HfRuN$_2$ (hafnium ruthenium nitride) in P3m1 / PBE (remark: doubtful: the cells may differ in a second way, such as a distortion that only some of them made, so their differences needn't come from the stated change) / density of states within about 0.2 eV of the Fermi level: 0.260 states/eV per atom